DFT results

With hybrid DFT (HSE06), we obtain for W_Ga accompanied by added F near the interface of an a-SiO2 layer on a-InGaZnO4 (model #2) (2.5 Å deep in a-InGaZnO4, measured from interface 1) (remark: one site in one model; includes a wider rearrangement of the stack; not checked against measurements) a F binding energy at fixed charge state q = +2 (free-atom reference, positive = bound) of 4.73 eV, a binding energy of F relative to a free F atom (positive if bound), Fermi level at the VBM of amorphous InGaZnO4 of 1.77 eV, a fluorine binding energy (positive when bound, relative to the free atom) for a midgap Fermi level in amorphous InGaZnO4 of 3.08 eV and a F binding energy with EF at the conduction band edge of a-InGaZnO4 (free-atom reference, positive = bound) of 4.42 eV.